DFT results

* GaN/SiO₂ heterostructure formed on the polar surfaces of GaN, Si atom (bonded to 3 O at 1.64 to 1.65 Å and 1 Si at 2.42 Å; 1.4 Å from the defect's centre; 5.1 Å into the amorphous SiO2 from the interface at the Ga face (0001) of GaN) at an O vacancy (charge 0; 4.4 Å into the amorphous SiO2 from the interface at the Ga face (0001) of GaN) in a stack: PBEsol ΔSCF on HSE06 geometries (remark: atoms' shifts narrowly missed their lab check; one small model of the interface; the frozen core made Si's shifts 12% too large in test molecules) Si 2p binding energy shift relative to the average inside the defect-free amorphous SiO₂ -0.72 eV, initial-state part of ΔEB(Si 2p) w.r.t. the mean EB of interior sites in amorphous SiO₂ with the defect absent -0.22 eV, final-state term in ΔEB(Si 2p), taking the interior mean of the defect-free amorphous SiO₂ as zero -0.50 eV
* B32 LiZn, r2SCAN structure: LAK ⟨vF⟩ 11.6 ×10⁵ m/s
* the gas-phase dissociative ionization e⁻ + YBr2(NH2) → YBr2 + NH2⁺ + 2 e⁻: CCSD(T)//ωB97X-D3(BJ) (remark: not checked against measurements) 0 K thermochemical threshold energy 15.50 eV
* Ir(111)-supported Co6 cluster, lowest heaped or upright form: r²SCAN+rVV10 shortest Co-Co bond length in the cluster 2.22 Å, nearest-neighbor distance to a surface Ir atom 2.47 Å, net Bader charge of the cluster 1.47 e, Hirshfeld-partitioned net spin moment on the supported cluster 12.9 Bohr magnetons, cluster–substrate binding energy excluding the relaxation of the detached cluster (positive = bound) 13.33 eV
* α-quartz SiO₂, N(O)–Cuᵢ, charge +1, spin 1/2, about C1 symmetry, nucleus: Si with 3 O at 1.60 to 1.64 Å and 1 N at 1.68 Å, 2.77 Å from the atom with the most spin, mean of 2 alike: HSE06 (remark: the isotropic part lacks core polarization) ²⁹Si principal hyperfine coupling constant (smallest in magnitude) 11.0 MHz, ²⁹Si principal hyperfine coupling constant (intermediate in magnitude) 12.6 MHz, ²⁹Si A-tensor eigenvalue of greatest magnitude 13.3 MHz
* amorphous InGaZnO₄ generated with a cooling rate of 270 K/ps, Ga atom (neighbours O at 1.81, 1.84 and 1.94 Å; H at 1.54 Å; nearest metal In at 2.94 Å; 1.54 Å from the defect) at an O vacancy holding one H (charge -1; as H on metal; the missing O was bonded to 2 In and 1 Ga; nearest metals In at 1.8 Å, Ga at 2.1 Å, In at 2.4 Å, In at 3.5 Å and Ga at 3.5 Å): HSE06 ΔSCF on r²SCAN geometries (remark: not checked against measurements; a learned potential made the glass; it may ionize in a larger cell; metals trap two of the electrons, and in HSE06 such forms are almost never as stable as charge +1; without the cell's charged background, about 0.2 eV higher per unit of positive charge) ΔEB(Ga 2p) with respect to the pristine-film Ga average -0.42 eV
* amorphous In-Ga-Zn oxide (In:Ga:Zn = 1:3:2), Ga atom (neighbours O at 1.78, 1.83, 1.88 and 2.04 Å; nearest metal Ga at 2.85 Å; 3.0 Å from the defect) at an O vacancy (charge +2; the missing O was bonded to 1 In and 2 Ga; nearest metals Ga at 2.2 Å, In at 2.6 Å, Ga at 3.0 Å, Zn at 3.4 Å and In at 3.5 Å): HSE06 on r²SCAN geometries (remark: such values missed their lab check; a learned potential made the glass; includes a lasting rearrangement of the glass) nuclear quadrupole coupling constant C_Q of ⁷¹Ga 32.7 MHz, electric field gradient asymmetry parameter 0.28
* Ga-Zn-O in the amorphous phase (Ga:Zn at. ratio 5:1), O atom (bonded to 3 Ga; 3.75 Å from the defect) at interstitial H (charge -1; as a hydroxyl; nearest metals Ga at 2.3 Å, Zn at 2.4 Å, Ga at 2.5 Å, Ga at 2.6 Å and Ga at 2.7 Å): LAK on r²SCAN geometries (remark: such values missed their lab check; a learned potential made the glass; metals trap two of the electrons, and in HSE06 such forms are almost never as stable as charge +1; includes a lasting rearrangement of the glass) ¹⁷O NMR quadrupolar coupling parameter C_Q 6.04 MHz
* AlN(101̄0) with one NH₂ on each surface Al atom and one H on each surface N atom, Hf atom (in H4HfN2; bonded to 2 N, and to 3 N of the surface) of the adsorbed product of the step N-H* + N-Hf(NH2)3* → (N)2Hf(NH2)2* + NH3 (earlier: HfCl4 binds at N-H and loses Cl as HCl, then NH3 replaces the grafted group's Cl with NH2, releasing HCl (three times)), coverage 1.08 per nm²: r²SCAN on r²SCAN+rVV10 geometries (remark: the product may have lower forms) Bader effective charge of hafnium in the ground state 2.44 e, QTAIM charge of Hf in the presence of the core hole, including the hole's charge 2.51 e, core-hole-induced increase in the adsorbate's Bader electron count (overestimates CT) 0.57
* reaction of the HF₂⁻ anion with Si(OH)₃–OSiH₃ (model compound for SiO₂) that cleaves the Si–O linkage in water, 3 further explicit waters, etchant at 1 mol/L, associative path: ωB97M-V/SMD//B3LYP-D4 (remark: this method missed its lab check) Gibbs free energy barrier at 25 °C (largest rise from the reactants or any preceding minimum) 44.5 kJ mol⁻¹, lg(k/s⁻¹) per bond from Eyring theory at 25 °C and c(etchant) = 1 mol/L 5.0, common logarithm of the per-bond second-order rate constant k2 in L mol⁻¹ s⁻¹ (Eyring theory, 25 °C, infinite dilution) 5.0
* Mo(C₆H₆)₂(ads) on a-Al₂O₃, OH site density 7.2 /nm², coverage 0.90 per nm², intact: ωB97M-V//r²SCAN+rVV10 (remark: not checked against measurements; one small patch, and a learned potential made the glass; the surface is metastable, as it has a lower form) adsorption energy (negative if bound) -1.01 eV
* rutile TiO₂ with 1 O replaced by S in a supercell of 8 formula units, stress-free, space group Cm, the ideal rutile cell's axes a ≤ b, single domain at 0 K and fixed strain: LDA (remark: the same calculation in r2SCAN+rVV10 missed its lab check; the cell is polar, so this may be a frozen ferroelectric's response; undoped rutile TiO2 comes out much too soft) c-axis relative permittivity between −1 and +1 MV/cm 132, ΔPc at 1 MV/cm 11.57 μC cm⁻², volumetric capacitive energy density at 1 MV cm⁻¹ along c 5.86 J/cm³